Calculated properties

## LiEuBS₃ in Pnma
r2SCAN results
electron effective mass: 1.10 electron masses

## BiPaO4 in I41/amd
r²SCAN+SOC results
r2SCAN gap with the coupling: 2.30 eV

## C₁₂H₈F₂N₂ in P2₁/c
r²SCAN+rVV10 results
gap slope with pressure: -195 meV/GPa
calculated gap slope with log volume: 2.46 eV
calculated least direct gap slope with log volume: 0.68 eV
hydrostatic bulk modulus: 12.6 GPa

## MnCoRuSn in F-43m
r2SCAN results
electrons per atom (filled shells, Sn 5s): 1.3
band centre from the Fermi level (filled shells, Sn 5s): -8.79 eV
electrons per atom (filled shells, Sn 5p): 3.0
band centre from the Fermi level (filled shells, Sn 5p): -4.24 eV

## K₂Pd₂NpSe₄ in C2/m
r²SCAN+rVV10 results
sizes of spin moments (with spin-orbit coupling, Np): 2.93 μB
net spin moment (with spin-orbit coupling): 2.71 μB per formula unit

## Sc₄OsCl₄ in C2/c
r2SCAN results
nearest neighbours (Sc–Cl): 2.68 Å
nearest neighbours (Sc–Os): 2.70 Å

## Fe₂Co₃Pt in P-1
r2SCAN results
magnetic moment: 1.97 μB per atom

## Ca₂MnNi₄Ge₃ in P-4m2
r2SCAN results
quadrupole coupling size (Mn): 22.7 MHz
highest NQR line (Mn): 6.81 MHz

## Y₄Pt₃Si in Pmm2
r2SCAN results
states at the Fermi level: 0.62 per eV per atom

## Sc₁₂HfIn₃ in P4/mmm
r2SCAN results
site moments (Hf): 0.18 μB

## MnZnB in Cmcm
r2SCAN results
mean Bader basin volume (Mn): 9.9 Å³
mean Bader basin volume (Zn): 13.4 Å³
mean Bader basin volume (B): 8.4 Å³

## Cs2NaYbCl6 in Fm-3m
r²SCAN+rVV10 results
electron density of states mass: 16 m_e
effective density of conduction states at 300 K: 1.6e+21 per cm³
hole mass: 4.9 m_e
hole density of states mass: 8.8 m_e
effective density of valence states at 300 K: 6.6e+20 per cm³
distance to the next valence band of its spin: 0.00 eV